Computed values

Crystal; Symmetry; Method; Mean density of states in a window of roughly ±0.2 eV centred on E_F [states/eV per atom]; Spin polarization P close to the Fermi level [%]; Maximum local spin moment [μB]
SmSc2O4Cl; P4/mmm; r²SCAN; 0.527; 100; 4.959